AM05 gives CsRbCd2Br6 in Fm-3m (remark: doubtful: the cell and its end members may not have kept one structure) an energy of mixing from CsCdBr3 and RbCdBr3 in the Pm-3m structure of 0.200 meV/atom.